Calculated properties

formula	symmetry	system	theory	remark	result
B2H6 adsorbate on a substrate-free WS2 monolayer	-	associative (non-dissociative) adsorption at 0.72 nm⁻²	r²SCAN+rVV10	-	net charge of the adsorbed species by Bader partitioning -0.01 e; adsorption-induced vacuum level shift -0.01 eV
the first transition state in the aqueous cleavage of the Si-O bond of Si(OH)2-O in the ring Si(OH)2O(SiH2O)4 (a cluster model of SiO2) by F⁻ with NH4⁺	-	3 further explicit waters, etchant at 1 mol/L, its parts already together, associative path; at this point: Si-F forms	B3LYP-D4/C-PCM	-	Si–O(leaving group) distance 1.680 Å; absolute value of the imaginary frequency 160 cm-1; length of the partially formed Si-F bond 2.215 Å; angle between the incoming and leaving groups at the reaction center 177 °
cubic Au	Fm-3m, no. 225	free-standing (111) nanofilm (thickness 0.71 nm), thickness: 3 atomic layers, adsorbate: F (ordered, top side only), coverage: 6.8 atoms/nm²	RPBE on rescaled r²SCAN geometries	this method missed its lab check on elements' work functions	work function Φ averaged over both faces 6.09 eV
clean GaN(10-10)	-	band of the antisymmetric C-H stretch of CH3 bonded to N (the 2nd highest in wavenumber of 3 such; 12 modes per cell) at the reacting site after the step Hf(NMe2)4 → Hf(NMe2)3* + NMe2*, A_cell = 1.0 nm²	rev-vdW-DF2	not checked against measurements; the product may have lower forms	per-cell infrared absorption intensity for light polarized normal to the surface 75 km/mol
the gas-phase ion-pair formation e⁻ + S(OEt)2 → S(OEt)⁻ + OEt⁺ (rearranged) + e⁻	-	-	ωB97M-V//ωB97X-D3(BJ)	not checked against measurements	0 K thermochemical threshold energy 7.30 eV
Sr-doped antipolar orthorhombic Pbca ZrO2 with 6.25% Sr on the cation sites and 3.12% charge-compensating O vacancies on the O sites	-	coherent with the (111) plane of the polar phase at +2% biaxial strain, in its own most stable orientation, one SQS supercell (Zr30Sr2O62)	LDA	not checked against measurements	energy difference ΔE w.r.t. the monoclinic (m) film -26.9 meV per formula unit
α-Al2O3	R-3c	Ca on Al's site next to Zn on Al's site, in its lowest form at each charge	DD-r²SCAN	the pair may not be bound; its two charges lie on unlike sites or axes; not checked against measurements	(-/2-) thermodynamic transition level above the valence band edge 2.92 eV; pressure coefficient of ε(-1/-2) − EV 15 meV/GPa; pressure derivative of the (-1/-2) level depth below the conduction-band minimum 35 meV/GPa
chlorinated monoclinic HfO2(-111), with 9.2 Cl per nm²	-	reaction Hf(NH2)3* + Cl* + NH3(g) → Hf(NH2)4* + HCl(g) at a top Hf atom (originally bonded to 4 O and 3 Cl), 1.31 nm² cell	RPBE//r²SCAN+rVV10	not checked against measurements; includes the strain of a crowded layer; may include a rearrangement of the surface	reaction energy of the ligand's uptake 0.63 eV
cubic Rh	Fm-3m, no. 225	Sb impurity	PBEsol on r²SCAN geometries	the same calculation in r2SCAN missed its lab check on differences between solutes	activation energy for vacancy-mediated diffusion at equilibrium, referenced to the most stable site 3.76 eV
Ru(0001), with a quarter layer of O in hcp hollows (2×2)	-	band of the symmetric N-C stretch of CH3 bonded to N (4 modes per cell) at the reacting site after the step Ti(NMe2)4 → Ti(NMe2)3* + NMe2*, A_cell = 1.0 nm²	r²SCAN+rVV10	such values missed their lab check in r2SCAN+rVV10; the product may have lower forms	intensity-weighted mean harmonic frequency 965 cm-1; harmonic frequency with H replaced by D 836 cm-1
A-La2O3	-	Y replacing La paired with Ge replacing La, lowest-energy configuration for each charge state	r2SCAN	not checked against measurements	lowest eigenvalue of the elastic dipole tensor in charge state +1, with the Fermi level at the VBM (positive for lattice expansion) -17.0 eV; intermediate principal component of the defect elastic dipole in charge state +1, Fermi energy at the valence-band maximum, positive for a defect that expands the host -14.6 eV; P1 in the +1 charge state for EF = Ev (elastic dipole principal values ordered P1 ≥ P2 ≥ P3, positive for dilatation of the crystal) 2.8 eV
In_P point defect near the interface of a coherent In0.5Ga0.5As epilayer on InP(001)	-	5.2 Å deep in InP, measured from interface 1, 4-fold coordinated by In	HSE06	one site in one model; one charge is only metastable; this method missed its lab check	defect transition level (-1/-2) above EV of In0.5Ga0.5As 0.88 eV; depth of the (-1/-2) level below the In0.5Ga0.5As conduction band minimum -0.36 eV; defect transition level (-1/-2) above EV of InP 1.34 eV; depth of the (-1/-2) level below the InP conduction band minimum -0.02 eV